Relaxed structures from a DFT study of these cases:
- a regular Ge-Ge bond with added H near the interface of nitrided GeO2 on Ge(001)
- a regular Ge-Ge bond near the interface of nitrided GeO2 on Ge(001)

They can include metastable forms and reference structures, such as a clean host or a free molecule. Learned potentials proposed many of the starting structures, and made any amorphous part.

A periodic cell (Ge125H5N8O56, charge +1), relaxed in r2SCAN:
194
Lattice="11.3532 0 0 0 11.3532 0 0.4159 -0.037 28.0251" pbc="T T T"
O 5.484 0.091 0.141
O 5.66 5.476 0.158
O 0.138 6.218 0.213
Ge 4.482 10.089 0.741
Ge 1.213 0.934 0.844
Ge 6.877 6.641 0.753
Ge 9.666 3.304 0.905
Ge 10.658 10.615 0.928
Ge 4.444 4.427 0.957
Ge 1.505 7.091 1.017
Ge 7.645 1.894 1.133
H 9.392 4.96 1.299
Ge 5.844 8.525 2.051
Ge 0.25 2.727 2.241
Ge 0.187 8.726 2.232
Ge 2.958 11.288 2.247
Ge 8.811 0.088 2.301
Ge 5.795 2.88 2.329
Ge 2.956 5.702 2.374
Ge 8.462 5.791 2.432
Ge 7.317 9.902 3.54
Ge 4.39 1.377 3.649
Ge 4.45 7.172 3.65
Ge 10.123 7.199 3.614
Ge 1.57 4.221 3.692
Ge 10.162 1.446 3.809
Ge 7.216 4.227 3.821
Ge 1.625 9.932 3.787
Ge 0.142 5.687 5.048
Ge 5.87 11.307 5.01
Ge 2.99 2.797 5.104
Ge 5.827 5.75 5.134
Ge 3.051 8.513 5.146
Ge 8.677 8.542 5.08
Ge 0.209 0.009 5.18
Ge 8.709 2.846 5.183
Ge 7.263 1.374 6.498
Ge 4.405 4.261 6.5
Ge 10.105 4.308 6.546
Ge 1.601 7.06 6.5
Ge 7.27 7.144 6.538
Ge 4.47 9.947 6.524
Ge 10.115 9.934 6.535
Ge 1.599 1.426 6.587
Ge 3.038 -0.007 7.945
Ge 8.688 -0.003 7.948
Ge 5.841 2.824 7.891
Ge 8.688 5.721 7.942
Ge 0.187 8.49 7.913
Ge 0.168 2.868 7.963
Ge 3.003 5.658 7.952
Ge 5.852 8.533 7.973
Ge 4.438 1.419 9.343
Ge 7.252 4.271 9.3
Ge 1.622 9.892 9.341
Ge 10.094 1.437 9.384
Ge 1.595 4.252 9.391
Ge 4.423 7.089 9.385
Ge 10.125 7.11 9.359
Ge 7.287 9.942 9.375
Ge 0.192 11.309 10.732
Ge 5.855 0.013 10.755
Ge 3.022 2.81 10.773
Ge 8.644 2.901 10.759
Ge 0.186 5.7 10.776
Ge 5.86 5.651 10.773
Ge 3.012 8.502 10.831
Ge 8.703 8.514 10.771
Ge 1.622 1.34 12.159
Ge 7.2 1.488 12.16
Ge 4.44 4.22 12.191
Ge 10.071 4.336 12.173
Ge 7.295 7.085 12.183
Ge 4.489 9.938 12.209
Ge 10.135 9.907 12.181
Ge 1.583 7.066 12.26
Ge 8.678 0.07 13.438
Ge 11.475 2.794 13.418
Ge 3.085 -0.016 13.645
Ge 3.045 5.602 13.617
Ge 5.91 8.492 13.618
Ge 5.774 2.811 13.703
Ge 8.7 5.763 13.692
Ge 11.48 8.463 13.685
Ge 10.051 1.461 14.868
Ge 1.523 4.096 14.859
Ge 7.359 10.036 14.908
Ge 7.287 4.241 15.001
Ge 4.481 7.053 15.015
Ge 1.645 9.889 14.987
Ge 4.387 1.376 15.248
Ge 9.999 7.21 15.298
Ge 11.567 0.088 16.154
Ge 0.34 5.688 16.247
Ge 2.759 8.137 16.344
Ge 8.728 2.863 16.354
Ge 6.039 5.783 16.42
Ge 2.524 2.548 16.509
O 1.705 6.749 16.548
Ge 9.056 9.268 16.506
Ge 5.976 11.276 16.497
O 7.28 6.98 16.932
N 1.224 1.329 17.189
H 9.659 3.706 17.216
N 10.457 10.319 17.184
O 4.933 10.182 17.443
Ge 7.236 1.587 17.785
O 11.534 4.766 17.787
N 2.961 3.623 17.999
O 5.405 5.241 17.983
O 5.693 2.45 18.066
O 3.15 8.246 18.056
N 8.073 9.387 18.1
Ge 7.323 7.776 18.513
Ge 4.694 3.77 18.606
Ge 4.534 9.036 18.711
Ge 1.539 0.657 18.844
Ge 11.1 9.627 18.783
O 1.376 10.258 18.815
Ge 1.559 4.457 18.851
O 11.207 7.882 18.853
O 5.714 7.841 19.145
O 3.196 0.973 19.289
N 8.19 1.128 19.337
Ge 8.425 10.617 19.481
O 1.895 6.003 19.588
O 8.347 6.893 19.582
O 8.525 4.034 19.82
O 0.39 0.969 20.118
O 10.024 10.179 20.065
Ge 0.489 6.881 20.153
O 1.004 3.592 20.256
O 4.14 9.714 20.26
O 4.8 3.788 20.357
Ge 3.9 0.024 20.587
Ge 8.443 2.455 20.643
Ge 8.867 5.589 20.582
O 7.173 10.066 20.559
O 10.584 5.84 20.812
O 5.396 0.869 20.853
Ge 11.623 2.336 21.184
Ge 5.384 2.528 21.43
O 1.136 7.879 21.425
O 9.922 2.416 21.607
O 7.094 2.689 21.787
O 2.87 0.097 21.984
O 8.04 5.654 22.138
Ge 7.228 9.945 22.293
O 8.189 8.488 22.54
O 1.206 2.248 22.679
O 4.198 2.577 22.747
H 5.844 9.976 22.888
O 8.259 11.244 22.916
Ge 2.783 1.537 22.975
O 5.723 7.286 22.98
Ge 7.459 7.01 23.07
Ge 1.508 7.442 23.062
O 1.621 5.667 23.269
O 3.065 8.112 23.516
O 11.538 8.253 23.897
Ge 4.48 7.323 24.198
Ge 8.539 -0.024 24.637
O 2.965 0.893 24.589
O 4.18 5.64 24.597
Ge 2.506 5.148 24.723
O 7.77 6.864 24.772
O 9.343 1.497 24.974
O 9.372 9.862 25.144
O 2.573 3.476 25.235
Ge 11.054 9.355 25.156
O 0.439 10.955 25.185
H 7.149 4.063 25.307
O 6.916 11.278 25.374
N 8.117 4.167 25.588
O 10.372 5.794 25.715
O 4.913 8.194 25.668
Ge 2.025 0.016 25.774
Ge 8.628 5.86 25.885
O 1.81 6.284 25.853
O 5.041 1.963 26.127
O 2.595 9.761 26.128
Ge 8.9 2.669 26.206
Ge 3.418 2.561 26.523
Ge 11.62 6.646 26.564
O 11.297 8.376 26.605
Ge 6.332 0.915 26.701
Ge 3.875 8.863 26.925
N 2.257 1.232 27.125
O 10.311 3.167 27.166
N 7.771 1.798 27.34
O 8.402 6.722 27.411
H 10.485 10.323 27.578
O 3.685 3.717 27.825
O 3.133 7.564 27.857

A periodic cell (Ge125H5N8O56, net moment 1 μB), relaxed in r2SCAN:
194
Lattice="11.3532 0 0 0 11.3532 0 0.4159 -0.037 28.0251" pbc="T T T"
O 5.533 0.052 0.143
O 5.652 5.448 0.146
O 0.119 6.134 0.18
Ge 1.195 0.942 0.814
Ge 6.899 6.582 0.765
Ge 4.503 10.061 0.777
Ge 10.657 10.588 0.905
Ge 9.871 3.907 0.983
Ge 4.433 4.413 0.955
Ge 1.483 7.047 1.016
Ge 7.447 1.652 1.221
H 8.643 2.798 1.469
Ge 5.864 8.47 2.064
Ge 0.252 2.743 2.222
Ge 0.146 8.677 2.211
Ge 2.938 11.282 2.232
Ge 8.574 5.615 2.254
Ge 8.827 11.344 2.33
Ge 5.715 2.857 2.38
Ge 2.943 5.672 2.385
Ge 10.075 7.122 3.566
Ge 7.302 9.848 3.577
Ge 4.337 1.344 3.695
Ge 1.572 4.183 3.721
Ge 4.432 7.157 3.654
Ge 10.137 1.458 3.776
Ge 7.215 4.24 3.776
Ge 1.599 9.901 3.754
Ge 0.127 5.667 5.03
Ge 5.858 11.284 5.017
Ge 0.189 -0.001 5.144
Ge 2.974 2.78 5.146
Ge 5.818 5.722 5.116
Ge 3.023 8.498 5.14
Ge 8.677 8.48 5.07
Ge 8.672 2.839 5.161
Ge 7.25 1.359 6.496
Ge 4.406 4.247 6.51
Ge 10.091 4.285 6.531
Ge 1.578 7.038 6.495
Ge 7.254 7.112 6.536
Ge 4.45 9.924 6.524
Ge 10.1 9.911 6.508
Ge 1.569 1.398 6.592
Ge 5.839 2.814 7.893
Ge 2.993 5.648 7.947
Ge 8.675 5.694 7.934
Ge 0.179 8.484 7.901
Ge 3.017 11.324 7.943
Ge 8.686 11.335 7.929
Ge 0.138 2.842 7.958
Ge 5.837 8.509 7.967
Ge 4.425 1.405 9.334
Ge 7.246 4.255 9.308
Ge 10.111 7.1 9.344
Ge 1.609 9.875 9.345
Ge 10.077 1.416 9.388
Ge 1.578 4.235 9.376
Ge 4.41 7.073 9.388
Ge 7.276 9.93 9.36
Ge 5.845 0.001 10.747
Ge 0.183 11.294 10.734
Ge 3.008 2.796 10.765
Ge 8.636 2.889 10.764
Ge 5.852 5.64 10.772
Ge 0.174 5.692 10.764
Ge 3.005 8.491 10.833
Ge 8.692 8.504 10.762
Ge 1.613 1.326 12.16
Ge 7.188 1.479 12.16
Ge 4.43 4.208 12.184
Ge 10.062 4.329 12.172
Ge 7.287 7.076 12.181
Ge 4.482 9.93 12.209
Ge 10.126 9.895 12.183
Ge 1.569 7.059 12.254
Ge 8.665 0.059 13.437
Ge 11.473 2.791 13.414
Ge 3.03 5.591 13.603
Ge 5.907 8.488 13.614
Ge 3.083 11.333 13.647
Ge 5.765 2.804 13.701
Ge 8.701 5.766 13.69
Ge 11.469 8.453 13.689
Ge 10.044 1.457 14.858
Ge 1.516 4.095 14.862
Ge 7.352 10.03 14.916
Ge 7.281 4.245 14.992
Ge 4.463 7.045 14.995
Ge 1.64 9.884 14.988
Ge 4.382 1.373 15.252
Ge 9.991 7.21 15.312
Ge 11.564 0.093 16.15
Ge 8.726 2.868 16.341
Ge 0.337 5.688 16.251
Ge 2.758 8.129 16.344
Ge 6.024 5.79 16.403
Ge 2.525 2.553 16.507
Ge 9.057 9.28 16.516
Ge 5.974 11.278 16.499
O 1.702 6.746 16.575
O 7.229 7.03 16.905
N 1.22 1.336 17.188
H 9.659 3.71 17.204
N 10.458 10.335 17.196
O 4.947 10.195 17.477
Ge 7.244 1.591 17.778
O 11.535 4.769 17.798
N 2.966 3.628 18.003
O 5.409 5.254 17.98
O 5.706 2.459 18.082
O 3.179 8.225 18.055
N 8.07 9.405 18.116
Ge 7.32 7.788 18.5
Ge 4.701 3.781 18.601
Ge 4.544 9.032 18.724
Ge 1.547 0.659 18.836
Ge 11.111 9.633 18.783
O 1.389 10.259 18.817
Ge 1.565 4.463 18.854
O 11.216 7.888 18.851
O 5.739 7.862 19.197
O 3.205 0.976 19.272
N 8.207 1.136 19.33
O 8.389 6.87 19.494
Ge 8.44 10.627 19.494
O 1.896 6.007 19.602
O 8.541 4.037 19.812
O 0.404 0.974 20.117
O 10.041 10.183 20.071
Ge 0.489 6.89 20.155
O 1.012 3.602 20.265
O 4.136 9.717 20.267
O 4.808 3.804 20.354
Ge 3.908 0.032 20.574
Ge 8.456 2.459 20.634
Ge 8.867 5.601 20.556
O 7.224 10.116 20.628
O 5.402 0.879 20.839
O 10.578 5.859 20.825
Ge 11.634 2.339 21.183
Ge 5.394 2.537 21.417
O 1.127 7.898 21.423
O 9.932 2.421 21.605
O 7.105 2.69 21.777
O 2.869 0.115 21.962
O 7.986 5.695 22.078
Ge 7.32 10.006 22.361
O 8.229 8.51 22.584
O 1.215 2.254 22.682
O 4.21 2.584 22.736
Ge 2.795 1.544 22.968
Ge 7.432 7.041 23.043
O 5.705 7.369 22.952
H 5.946 10.069 22.978
O 8.381 11.287 22.983
Ge 1.502 7.452 23.058
O 1.638 5.675 23.233
O 3.047 8.138 23.526
O 11.525 8.238 23.906
Ge 4.476 7.359 24.19
O 3 0.871 24.565
O 4.188 5.666 24.561
Ge 8.621 0.028 24.714
Ge 2.523 5.145 24.683
O 7.693 6.811 24.737
O 9.418 1.53 25.154
O 2.611 3.468 25.18
Ge 11.08 9.348 25.177
O 9.404 9.877 25.203
O 0.474 10.941 25.15
O 6.97 -0.029 25.385
H 7.105 4.045 25.445
N 8.088 4.166 25.662
O 10.328 5.83 25.679
O 4.905 8.203 25.672
Ge 2.051 0.015 25.76
O 1.79 6.243 25.824
Ge 8.582 5.878 25.886
O 5.049 1.956 26.129
O 2.609 9.767 26.149
Ge 8.907 2.722 26.36
Ge 3.423 2.57 26.506
Ge 11.609 6.62 26.54
O 11.339 8.357 26.616
Ge 6.344 0.926 26.712
Ge 3.873 8.849 26.954
N 2.256 1.25 27.092
O 10.279 3.312 27.305
N 7.742 1.827 27.429
O 8.326 6.806 27.357
H 10.44 10.325 27.566
O 3.68 3.743 27.785
O 3.086 7.538 27.829

A periodic cell (Ge125H5N8O56, net moment 1 μB), relaxed in r2SCAN:
194
Lattice="11.3532 0 0 0 11.3532 0 0.4159 -0.037 28.0251" pbc="T T T"
O 5.461 0.106 0.133
O 5.668 5.516 0.19
O 0.165 6.243 0.238
Ge 9.767 3.398 0.688
Ge 6.91 6.648 0.814
Ge 4.492 10.099 0.769
Ge 1.228 0.949 0.881
Ge 4.473 4.436 0.981
Ge 10.673 10.633 0.961
Ge 7.759 1.972 1.066
H 9.367 4.96 1.107
Ge 1.528 7.113 1.052
Ge 5.867 8.537 2.07
Ge 0.217 2.753 2.203
Ge 8.801 0.127 2.287
Ge 5.868 2.885 2.293
Ge 0.195 8.741 2.263
Ge 2.973 11.307 2.269
Ge 2.972 5.706 2.396
Ge 8.524 5.793 2.429
Ge 7.335 9.93 3.548
Ge 4.426 1.413 3.634
Ge 10.104 7.231 3.635
Ge 1.554 4.22 3.675
Ge 4.46 7.19 3.664
Ge 10.16 1.477 3.791
Ge 7.227 4.276 3.81
Ge 1.632 9.957 3.806
Ge 0.14 5.706 5.038
Ge 5.881 11.332 5.01
Ge 3 2.821 5.089
Ge 5.823 5.753 5.143
Ge 8.689 8.579 5.1
Ge 0.199 0.038 5.178
Ge 8.705 2.875 5.169
Ge 3.054 8.528 5.157
Ge 7.269 1.401 6.497
Ge 4.396 4.283 6.512
Ge 10.108 4.324 6.541
Ge 1.595 7.073 6.5
Ge 7.274 7.159 6.531
Ge 4.479 9.966 6.524
Ge 1.607 1.444 6.574
Ge 10.113 9.97 6.555
Ge 3.038 0.008 7.941
Ge 5.837 2.841 7.89
Ge 8.689 5.734 7.937
Ge 0.185 8.507 7.914
Ge 8.686 0.029 7.959
Ge 0.172 2.882 7.957
Ge 2.989 5.674 7.961
Ge 5.857 8.545 7.971
Ge 4.438 1.431 9.342
Ge 7.253 4.284 9.298
Ge 1.624 9.905 9.339
Ge 10.095 1.458 9.388
Ge 1.586 4.265 9.396
Ge 4.422 7.103 9.382
Ge 10.124 7.122 9.359
Ge 7.286 9.957 9.374
Ge 0.192 11.32 10.73
Ge 5.849 0.02 10.756
Ge 3.017 2.819 10.772
Ge 8.643 2.918 10.764
Ge 0.175 5.707 10.782
Ge 5.858 5.662 10.768
Ge 3.012 8.512 10.831
Ge 8.7 8.525 10.77
Ge 1.619 1.348 12.16
Ge 7.198 1.495 12.157
Ge 4.439 4.227 12.187
Ge 10.064 4.345 12.185
Ge 7.291 7.093 12.181
Ge 4.486 9.946 12.213
Ge 10.135 9.916 12.179
Ge 1.581 7.074 12.256
Ge 8.675 0.076 13.438
Ge 11.47 2.799 13.423
Ge 3.079 -0.011 13.647
Ge 3.042 5.606 13.613
Ge 5.905 8.496 13.619
Ge 5.769 2.813 13.699
Ge 8.69 5.769 13.695
Ge 11.476 8.467 13.682
Ge 10.047 1.463 14.874
Ge 1.526 4.096 14.861
Ge 7.362 10.034 14.905
Ge 7.279 4.239 14.999
Ge 4.476 7.053 15.016
Ge 1.641 9.891 14.987
Ge 4.385 1.376 15.247
Ge 9.999 7.206 15.293
Ge 11.561 0.084 16.158
Ge 0.34 5.687 16.246
Ge 2.754 8.137 16.343
Ge 8.721 2.867 16.358
Ge 6.029 5.774 16.42
Ge 2.522 2.543 16.512
Ge 9.059 9.256 16.499
Ge 5.978 11.275 16.491
O 1.693 6.757 16.568
O 7.275 6.965 16.927
N 1.22 1.324 17.194
H 9.648 3.715 17.221
N 10.453 10.313 17.189
O 4.939 10.191 17.455
Ge 7.233 1.583 17.786
O 11.531 4.761 17.786
N 2.955 3.614 18.008
O 5.402 5.227 17.986
O 5.686 2.434 18.083
O 3.149 8.253 18.055
N 8.078 9.367 18.092
Ge 7.321 7.761 18.509
Ge 4.689 3.759 18.613
Ge 4.537 9.034 18.71
Ge 1.534 0.648 18.848
Ge 11.09 9.62 18.79
O 1.367 10.25 18.824
Ge 1.551 4.449 18.854
O 11.203 7.876 18.872
O 5.708 7.826 19.132
O 3.19 0.962 19.295
N 8.181 1.112 19.338
Ge 8.41 10.6 19.473
O 1.889 5.992 19.596
O 8.339 6.861 19.569
O 8.533 4.011 19.816
O 0.385 0.957 20.123
O 10.007 10.17 20.069
Ge 0.487 6.873 20.169
O 0.986 3.581 20.254
O 4.133 9.702 20.262
O 4.79 3.776 20.365
O 7.133 10.028 20.509
Ge 3.891 0.012 20.594
Ge 8.438 2.436 20.646
Ge 8.863 5.568 20.581
O 10.578 5.83 20.817
O 5.388 0.854 20.862
Ge 11.617 2.324 21.189
Ge 5.376 2.514 21.437
O 1.141 7.86 21.443
O 9.915 2.395 21.611
O 7.088 2.678 21.784
O 2.858 0.085 21.987
O 8.036 5.612 22.134
Ge 7.165 9.878 22.243
O 8.151 8.438 22.48
O 1.202 2.24 22.681
O 4.189 2.562 22.751
H 5.775 9.883 22.823
O 8.172 11.189 22.859
Ge 2.775 1.521 22.989
O 5.732 7.217 23.025
Ge 7.471 6.964 23.084
Ge 1.517 7.431 23.086
O 1.623 5.654 23.287
O 3.086 8.089 23.513
O 11.554 8.273 23.9
Ge 4.482 7.3 24.235
O 2.958 0.876 24.596
O 4.17 5.622 24.641
Ge 8.475 11.301 24.575
O 9.236 1.505 24.798
Ge 2.494 5.136 24.754
O 7.869 6.868 24.765
O 9.362 9.866 25.085
Ge 11.044 9.369 25.159
O 0.433 10.966 25.225
O 2.565 3.465 25.265
O 6.87 11.236 25.348
H 7.106 4.053 25.556
N 8.108 4.16 25.676
O 4.918 8.191 25.686
Ge 2.028 0.017 25.807
O 10.379 5.749 25.803
O 1.796 6.308 25.847
Ge 8.633 5.856 25.944
O 5.063 1.98 26.129
Ge 8.934 2.61 26.13
O 2.605 9.756 26.124
Ge 3.439 2.564 26.554
Ge 11.622 6.659 26.598
O 11.26 8.38 26.603
Ge 6.343 0.897 26.69
Ge 3.885 8.873 26.948
O 10.448 2.928 26.973
N 2.292 1.225 27.155
N 7.829 1.721 27.282
O 8.359 6.792 27.412
H 10.534 10.326 27.601
O 3.711 3.74 27.832
O 3.127 7.569 27.854

A periodic cell (Ge125H5N8O56, charge -1), relaxed in r2SCAN:
194
Lattice="11.3532 0 0 0 11.3532 0 0.4159 -0.037 28.0251" pbc="T T T"
O 5.679 5.529 0.234
O 5.534 0.171 0.257
O 0.212 6.343 0.301
Ge 9.711 3.983 0.784
Ge 4.536 10.155 0.836
Ge 1.181 1.057 0.94
Ge 6.992 6.589 0.864
Ge 7.938 2.182 1.028
Ge 4.499 4.445 1.043
Ge 10.687 10.675 1.019
Ge 1.585 7.192 1.125
Ge 5.919 8.529 2.093
Ge 0.076 2.906 2.2
Ge 2.956 0.015 2.302
Ge 8.8 0.228 2.272
Ge 5.923 2.873 2.282
Ge 0.193 8.773 2.323
Ge 8.661 5.551 2.359
Ge 2.989 5.722 2.442
Ge 7.358 9.986 3.539
Ge 4.45 1.447 3.647
Ge 10.072 7.179 3.595
Ge 1.545 4.218 3.687
Ge 4.471 7.221 3.694
Ge 10.168 1.527 3.809
Ge 7.193 4.315 3.839
Ge 1.638 9.994 3.843
Ge 5.89 -0.002 5.021
Ge 0.144 5.722 5.041
Ge 3.01 2.844 5.098
Ge 8.695 8.578 5.064
Ge 0.192 0.069 5.193
Ge 8.684 2.902 5.177
Ge 5.807 5.774 5.175
Ge 3.056 8.552 5.18
Ge 7.272 1.417 6.512
Ge 4.39 4.299 6.535
Ge 10.107 4.337 6.543
Ge 1.59 7.085 6.509
Ge 7.278 7.182 6.533
Ge 4.488 9.986 6.538
Ge 10.113 9.964 6.54
Ge 1.614 1.464 6.585
Ge 3.039 0.022 7.95
Ge 5.837 2.852 7.903
Ge 8.691 5.75 7.938
Ge 0.183 8.516 7.921
Ge 8.687 0.023 7.955
Ge 0.169 2.897 7.962
Ge 2.98 5.686 7.975
Ge 5.862 8.558 7.98
Ge 7.258 4.296 9.302
Ge 1.624 9.915 9.343
Ge 4.436 1.441 9.354
Ge 10.098 1.458 9.384
Ge 1.579 4.274 9.407
Ge 4.423 7.112 9.386
Ge 10.121 7.131 9.366
Ge 7.288 9.966 9.386
Ge 0.192 11.326 10.736
Ge 5.848 0.026 10.764
Ge 3.012 2.826 10.78
Ge 8.643 2.917 10.762
Ge 0.167 5.713 10.79
Ge 5.857 5.667 10.773
Ge 3.011 8.518 10.834
Ge 8.7 8.531 10.78
Ge 1.616 1.353 12.168
Ge 7.199 1.498 12.162
Ge 4.44 4.229 12.19
Ge 10.061 4.343 12.189
Ge 7.288 7.096 12.187
Ge 4.485 9.949 12.218
Ge 10.136 9.921 12.187
Ge 1.579 7.078 12.256
Ge 8.674 0.078 13.445
Ge 11.466 2.8 13.435
Ge 3.037 5.606 13.61
Ge 5.901 8.495 13.626
Ge 3.076 -0.011 13.652
Ge 5.766 2.811 13.703
Ge 8.682 5.764 13.697
Ge 11.479 8.469 13.686
Ge 10.044 1.461 14.886
Ge 1.532 4.094 14.868
Ge 7.366 10.027 14.91
Ge 7.274 4.234 15.005
Ge 4.466 7.046 15.015
Ge 1.644 9.889 14.996
Ge 4.386 1.369 15.253
Ge 10.004 7.194 15.284
Ge 11.557 0.074 16.166
Ge 0.346 5.687 16.248
Ge 8.717 2.868 16.367
Ge 6.009 5.76 16.418
Ge 2.757 8.134 16.353
Ge 2.521 2.533 16.519
Ge 9.068 9.234 16.492
Ge 5.985 11.268 16.495
O 1.675 6.775 16.6
O 7.242 6.969 16.911
N 1.216 1.316 17.205
H 9.64 3.718 17.231
N 10.455 10.296 17.196
O 4.96 10.184 17.477
Ge 7.232 1.579 17.791
O 11.526 4.761 17.786
N 2.946 3.597 18.024
O 5.391 5.213 17.992
O 5.684 2.423 18.109
O 3.173 8.238 18.061
N 8.096 9.332 18.086
Ge 7.327 7.735 18.503
Ge 4.68 3.747 18.628
Ge 4.557 9.022 18.725
Ge 11.085 9.607 18.802
O 1.365 10.234 18.824
Ge 1.537 0.631 18.853
Ge 1.536 4.433 18.86
O 11.222 7.868 18.914
O 5.723 7.808 19.157
O 3.191 0.945 19.304
N 8.186 1.093 19.335
O 8.363 6.78 19.497
Ge 8.398 10.581 19.459
O 1.898 5.963 19.614
O 8.596 3.973 19.812
O 0.407 0.921 20.148
O 9.991 10.158 20.075
O 0.912 3.567 20.235
Ge 0.519 6.868 20.208
O 4.119 9.687 20.27
O 4.771 3.759 20.379
O 7.062 10.016 20.422
Ge 3.884 -0.001 20.61
Ge 8.448 2.408 20.65
Ge 8.891 5.54 20.572
O 5.381 0.838 20.875
O 10.591 5.852 20.859
Ge 11.615 2.295 21.202
Ge 5.375 2.499 21.449
O 1.218 7.834 21.471
O 9.914 2.329 21.629
O 7.088 2.678 21.763
O 2.862 0.072 22.01
O 8.045 5.555 22.11
Ge 7.016 9.753 22.143
O 8.089 8.371 22.311
H 5.601 9.641 22.642
O 1.219 2.244 22.679
O 4.197 2.545 22.769
O 7.895 11.09 22.849
Ge 2.78 1.508 23.016
Ge 7.579 6.916 23.104
Ge 1.586 7.438 23.129
O 5.84 7.092 23.211
O 1.667 5.66 23.35
O 3.183 8.054 23.526
O 11.635 8.337 23.896
Ge 4.535 7.276 24.345
Ge 8.292 11.236 24.54
O 2.944 0.882 24.626
O 8.83 1.53 24.574
O 8.315 6.955 24.664
Ge 2.515 5.146 24.836
O 4.195 5.611 24.767
O 9.348 9.894 24.975
Ge 11.021 9.401 25.141
O 2.564 3.475 25.342
O 0.417 10.989 25.284
O 6.804 11.111 25.505
N 8.056 4.225 25.656
H 7.057 4.145 25.82
O 4.955 8.22 25.755
Ge 2.017 0.042 25.862
Ge 8.895 2.624 25.948
O 1.816 6.362 25.883
O 10.454 5.646 25.952
Ge 8.696 5.875 25.978
O 10.633 2.75 26.136
O 2.623 9.781 26.14
O 5.098 1.98 26.216
H 10.874 3.684 26.224
Ge 3.47 2.572 26.627
O 11.164 8.381 26.573
Ge 11.652 6.7 26.661
Ge 6.408 0.915 26.784
Ge 3.922 8.951 27
N 2.308 1.242 27.207
N 7.941 1.76 27.256
O 8.279 6.864 27.363
H 10.6 10.319 27.648
O 3.725 3.77 27.881
O 3.157 7.646 27.9
